We ran DFT-HSE06 on Ba2GeO4 [Pna2_1, No. 33] and found that its calculated minimum vertical gap between the valence and conduction bands is 5.83 eV and its calculated electronic band gap Eg with SOC included is 5.83 eV.
We ran DFT-r2SCAN on La3ScAl2O9 [P-3m1, No. 164] and found that its ΔEf is -3.64 eV atom⁻¹.
We ran DFT-r2SCAN on Sc2CuSi2 [C2/m, No. 12] and found that its unscreened plasma frequency is 2.76 eV, its RMS Fermi velocity is 2.98 ×10⁵ m/s, its ρλ is 22.4 ×10⁻¹⁶ Ω m², its smallest intraband plasma frequency is 2.41 eV, its maximum Drude plasma frequency is 3.21 eV and its ρλ product along the best axis is 17.2 ×10⁻¹⁶ Ω m².
We ran r2SCAN+rVV10 shifted to the HSE06 gap on Ba2CuO2I [P21/m] and found that its long-wavelength limit of the optical refractive index n∞ is 1.90, its high-frequency dielectric constant ε∞ is 3.60, its index of refraction n for 589 nm light is 1.95, its long-wavelength Δn is 0.037, its birefringence (λ = 589 nm) is 0.048 and its Abbe value is 23.
When SrIrIn6 [P4/mmm, No. 123] is calculated with DFT-r2SCAN, the position of the reflectivity dip is 720 nm and the reflectance at the dip minimum is 48 %.
We ran DFT-r2SCAN on MgPd5S [P4/mmm, No. 123] and found that its ρλ along the worst axis is 22.8 ×10⁻¹⁶ Ω m².
When RbCoNpS3 [P21/m] is calculated with r2SCAN+rVV10 shifted to the HSE06 gap, the long-wavelength limit of the optical refractive index n∞ is 3.00, the high-frequency dielectric constant ε∞ is 9.00, the index of refraction n for 589 nm light is 2.36, the long-wavelength Δn is 1.663, the birefringence (λ = 589 nm) is 0.113 and the direct absorption onset at α = 1 μm⁻¹ is 0.89 eV.
We ran r2SCAN+rVV10 on K2LaUTe4 [P2/m, No. 10] and found that its Bader partial charge averaged over K sites is 0.80 e, its Bader partial charge averaged over La sites is 1.75 e, its Bader partial charge averaged over U sites is 1.73 e and its Bader partial charge averaged over Te sites is -1.27 e.
We ran DFT-HSE06 on KIn2F8 [C2/m] and found that its calculated minimum vertical gap between the valence and conduction bands is 3.27 eV.
We ran r2SCAN+rVV10 shifted to the HSE06 gap on C10H12N2O2S [P-1] and found that its long-wavelength limit of the optical refractive index n∞ is 1.74, its high-frequency dielectric constant ε∞ is 3.02, its index of refraction n for 589 nm light is 1.78, its long-wavelength Δn is 0.161, its birefringence (λ = 589 nm) is 0.177 and its Abbe value is 25.
We ran DFT-r2SCAN on Y2In2Ga [C2/m, No. 12] and found that its CIELAB lightness is 77, its CIELAB a* is 0.00, its CIELAB b* (+ yellow, − blue) is 3 and its CIELAB chroma C* is 3.
We ran DFT-r2SCAN on Cs2TiP4O13 [P-1, No. 2] and found that its linear pressure coefficient of Eg is 61.5 meV/GPa, its calculated volume deformation potential of the band gap aV is -1.53 eV, its calculated derivative of the smallest direct gap with respect to ln V is -1.60 eV and its bulk modulus B is 24.9 GPa.
We ran DFT-r2SCAN on Pt12AgSn3 [P4/mmm] and found that its Im ε_inter at ħω = 3 eV is 16 and its Im ε_inter at ħω = 5 eV is 6.3.
When Zr4FeAg [P4/mcc, No. 124] is calculated with DFT-r2SCAN, the calculated bandgap is 0.00 eV.
We ran r2SCAN+rVV10 on In2TeSe4 [I4/m, No. 87] and found that its linear pressure coefficient of Eg is -2.2 meV/GPa, its calculated volume deformation potential of the band gap aV is 0.05 eV and its bulk modulus B is 24.3 GPa.
We ran DFT-r2SCAN on Li2CeTeO6 [R-3, No. 148] and found that its ⟨V_Bader⟩(Li) is 3.0 Å3, its ⟨V_Bader⟩(Ce) is 16.1 Å3, its ⟨V_Bader⟩(Te) is 8.4 Å3 and its ⟨V_Bader⟩(O) is 14.7 Å3.